Calculations on the reaction MoCl5 → MoCl4* + Cl* at a full inhibitor layer of FC6H4NH2 (bound by FC6H4NH2 + OH* → C6H5NF* + H2O; 3.6 per nm²), less one molecule per cell, on a-Al₂O₃ slab with 7.2 surface OH per nm² (A = 1.11 nm², P = 10 Pa) with transition-state theory on optB88-vdW//r2SCAN+rVV10 (remark: not checked against measurements; an unconfirmed saddle; one patch of a glass that a learned potential made; the slab has a lower form; with estimated vibrations) yield a log10 of the rate constant of the reaction from the adsorbed state in s⁻¹ (400 °C) of 6.5.
With transition-state theory on optB88-vdW//r2SCAN+rVV10, we obtain for the reaction Ru(EtCp)(dmpd) → Ru(dmpd)* + EtCp* (Ru(EtCp)(dmpd) = (2,4-dimethylpentadienyl)(ethylcyclopentadienyl)ruthenium) on clean (110) facet of Mo (A = 1.12 nm², P = 10 Pa) (remark: r2SCAN+rVV10 missed its lab check on sticking probabilities; a higher saddle may lie on the way; crowded by its periodic images; the adsorbed molecule has a nearly broken bond; with estimated vibrations) a log10 of the rate constant of the reaction from the adsorbed state in s⁻¹ (250 °C) of -4.0.
With transition-state theory on optB88-vdW//r2SCAN+rVV10, we obtain for the reaction [C4H9S]* + HfCpCl3 → Cl* + [C4H9S]Hf(C5H5)Cl2 (HfCpCl3 = trichloro(cyclopentadienyl)hafnium) at a full inhibitor layer of butanethiol (bound by BuSH → C4H9S* + ½ H2; 6.1 per nm²), less one molecule per cell, on bare W(110) (1.48 nm² cell, gas at 10 Pa) (remark: not checked against measurements; from a constrained structure, not a true saddle; the reference layer relaxed to a lower form; with estimated vibrations) a log10 of the rate constant of the reaction from the adsorbed state in s⁻¹ (250 °C) of -6.5.
Calculations on the reaction Ru(PhEt)(Et-chd) → Ru(PhEt)* + Et-chd* (Ru(PhEt)(Et-chd) = (1-ethyl-1,4-cyclohexadiene)(ethylbenzene)ruthenium) at a full inhibitor layer of butanethiol (bound by BuSH → C4H9S* + ½ H2; 6.1 per nm²) on clean (111) facet of Cu (A = 1.48 nm², P = 10 Pa) with transition-state theory on rev-vdW-DF2//r2SCAN+rVV10 (remark: not checked against measurements; a structure isn't fully relaxed; a surface atom is drawn up, over an unknown barrier; from a constrained structure, not a true saddle; its electronic state is in doubt; with estimated vibrations) yield a log10 of the rate constant of the reaction from the adsorbed state in s⁻¹ (250 °C) of -29.0.
With transition-state theory on ωB97M-V//r2SCAN+rVV10, we obtain for the reaction O-H* + Hf(NMe2)4 → O-Hf(NMe2)3* + HNMe2 (Hf(NMe2)4 = tetrakis(dimethylamido)hafnium) at a full inhibitor layer of pyrrole (bound by pyrrole + OH* → C4H4N* + H2O; 3.3 per nm²), less one molecule per cell, on amorphous HfO2 with 6.7 OH per nm² (1.19 nm² cell, gas at 10 Pa) (remark: not checked against measurements; one patch of a glass that a learned potential made; the top may be a constrained point on the way into the layer; with estimated vibrations) a log10 of the rate constant of the reaction from the adsorbed state in s⁻¹ (250 °C) of 6.5, a log10 of the reverse rate constant in s⁻¹ (250 °C) of -0.7 and a log10 of the reaction probability per collision (250 °C) of -0.6.
With transition-state theory on HSE06-D3(BJ)//r2SCAN+rVV10, we obtain for the reaction N-H* + HfCp(NMe2)3 → N-Hf(NMe2)3* + CpH (HfCp(NMe2)3 = (cyclopentadienyl)tris(dimethylamido)hafnium) on amorphous Si₃N₄ with 4.3×10¹⁴ cm⁻² NH₂ and 4.3×10¹⁴ cm⁻² NH (A = 1.16 nm², P = 10 Pa) (remark: r2SCAN+rVV10 missed its lab check on sticking probabilities; a lower, reacted state exists; crowded by its periodic images; its edge-sharing tetrahedra may be unusually reactive; one patch of a glass that a learned potential made; the slab has a lower form; with estimated vibrations) a log10 of the rate constant of the reaction from the adsorbed state in s⁻¹ (250 °C) of -0.3.
With transition-state theory on rev-vdW-DF2//r2SCAN+rVV10, we obtain for the reaction [C6H4FN]H* + Ru(EtCp)2 → [C6H4FN]Ru(EtCp)* + EtCpH (Ru(EtCp)2 = bis(ethylcyclopentadienyl)ruthenium) at a full inhibitor layer of FC6H4NH2 (bound by FC6H4NH2 → C6H5NF* + ½ H2; 2.5 per nm²) on clean (0001) facet of Ru (A = 1.57 nm², P = 10 Pa) (remark: not checked against measurements; with estimated vibrations) a log10 of the rate constant of the reaction from the adsorbed state in s⁻¹ (250 °C) of -10.2.
Calculations on the reaction EtI → C2H4I* + H* (by C-H scission, with the H going to the surface's N; EtI = iodoethane) on clean TiN(100) surface (A = 1.16 nm², P = 10 Pa) with transition-state theory on optB88-vdW//r2SCAN+rVV10 (remark: r2SCAN+rVV10 missed its lab check on sticking probabilities; a lower path may exist; with estimated vibrations) yield a log10 of the rate constant of the reaction from the adsorbed state in s⁻¹ (250 °C) of 2.1.
With transition-state theory on optB88-vdW//r2SCAN+rVV10, we obtain for the reaction RuO4 → RuO4 (which only trades O with the surface, and is left with no bond to it) on (101) surface of α-cristobalite SiO₂ with an areal chlorine density of 4.9 nm⁻² (A = 1.63 nm², P = 10 Pa) (remark: r2SCAN+rVV10 missed its lab check on sticking probabilities; with estimated vibrations) a log10 of the rate constant of the reaction from the adsorbed state in s⁻¹ (250 °C) of -14.9.
With transition-state theory on rev-vdW-DF2//r2SCAN+rVV10, we obtain for the reaction MoO2Cl2 → MoOCl2* + O* at a full inhibitor layer of butanethiol (bound by BuSH → C4H9S* + ½ H2; 7.0 per nm²) on bare Rh(111) (0.99 nm² cell, gas at 10 Pa) (remark: not checked against measurements; an inhibitor lifts off the surface, over an unknown barrier; from a constrained structure, not a true saddle; includes a rearrangement of the surface; its electronic state is in doubt; r2SCAN+rVV10's magnetism here may be an artefact; the inhibitors move aside, over an unknown barrier; with estimated vibrations) a log10 of the rate constant of the reaction from the adsorbed state in s⁻¹ (400 °C) of -28.2.
Calculations on the reaction [C4H9O3P]H* + MoCl5 → [C4H9O3P]MoCl4* + HCl at a full inhibitor layer of butylphosphonic acid (bound by BuPO3H2 → PC4H10O3* + ½ H2; 5.4 per nm²) on bare Co(0001) (1.47 nm² cell, gas at 10 Pa) with transition-state theory on rev-vdW-DF2//r2SCAN+rVV10 (remark: not checked against measurements; from a constrained structure, not a true saddle; the adsorbed precursor is ionized, so this holds only at about one per cell; with estimated vibrations) yield a log10 of the rate constant of the reaction from the adsorbed state in s⁻¹ (400 °C) of -27.3.
With transition-state theory on HSE06-D3(BJ)//r2SCAN+rVV10, we obtain for the reaction [C4H9O3P]* + Ru(tmm)(CO)3 → [C4H9O3P]Ru(tmm)(CO)2* + CO (Ru(tmm)(CO)3 = tricarbonyl(trimethylenemethane)ruthenium) at a full inhibitor layer of butylphosphonic acid (bound by BuPO3H2 → PC4H10O3* + H*; 2.8 per nm²), less one molecule per cell, on native oxide of Co metal (wurtzite CoO(0001) model, 5.7 bridging OH groups per nm²) (A = 1.40 nm², P = 10 Pa) (remark: not checked against measurements; an unconfirmed saddle; with estimated vibrations) a log10 of the rate constant of the reaction from the adsorbed state in s⁻¹ (250 °C) of -6.1.
With transition-state theory on optB88-vdW//r2SCAN+rVV10, we obtain for the reaction O-H* + Ru(EtCp)(NC4H4) → O-Ru(NC4H4)* + EtCpH (Ru(EtCp)(NC4H4) = (ethylcyclopentadienyl)(pyrrolyl)ruthenium) on amorphous MoO3 with 4.1 OH per nm² (a model of molybdenum's native oxide) (1.46 nm² cell, gas at 10 Pa) (remark: r2SCAN+rVV10 missed its lab check on sticking probabilities; one patch of a glass that a learned potential made) a log10 of the rate constant of the reaction from the adsorbed state in s⁻¹ (250 °C) of -0.7.
With transition-state theory on optB88-vdW//r2SCAN+rVV10, we obtain for the reaction O-[C6H11]* + MoO2Cl2 → O-MoOCl2(O[C6H11])* at a full inhibitor layer of 3-hexyne (bound by hexyne + H* → C6H11*; 2.7 per nm²), less one molecule per cell, on amorphous WO3 with 4.1 OH per nm² (a model of tungsten's native oxide) (1.46 nm² cell, gas at 10 Pa) (remark: not checked against measurements; one patch of a glass that a learned potential made; with estimated vibrations) a log10 of the rate constant of the reaction from the adsorbed state in s⁻¹ (400 °C) of -3.2.
Calculations on the reaction MoO2(acac)2 → MoO2(acac)* + acac* (MoO2(acac)2 = bis(acetylacetonato)dioxomolybdenum) on clean (111) facet of Pt (A = 1.67 nm², P = 10 Pa) with transition-state theory on optB88-vdW//r2SCAN+rVV10 (remark: r2SCAN+rVV10 missed its lab check on sticking probabilities; a lower path may exist; a structure isn't fully relaxed; the saddle covers only part of the step; with estimated vibrations) yield a log10 of the rate constant of the reaction from the adsorbed state in s⁻¹ (250 °C) of 2.1.